Task: estimate the PBEsol result for Hf9TaNb2O3 (P-3m1) (remark: doubtful: the cell and its end members may not have kept one structure).
Answer: energy of mixing from Hf3NbO and Hf3TaO in the Pm-3m structure -0.319 meV/atom